Formula & Space group & Theory & E$_{form}$ [eV atom⁻¹] \\
\hline
rhombohedral Pb$_7$S$_6$Te & R$\bar{3}$m & vdW-DF3-opt2 & -0.63 \\